[r²SCAN] Zn2SrN2 in #164: nearest-neighbour Zn–N distance = 2.12 Å, nearest-neighbour Sr–N distance = 2.67 Å
[r²SCAN] V in Im-3m: largest phonon frequency in the Brillouin zone = 269 cm⁻¹, mean vibrational frequency = 180 cm⁻¹, ΘD from the first moment of the phonon DOS = 345 K, largest phonon DOS gap = 0 cm⁻¹, zero-point energy = 33.4 meV per atom, cV(298 K) = 0.458 J/(g K) [lab value: Debye temperature 395 K (0 K, calorimetric, low-temperature limit)]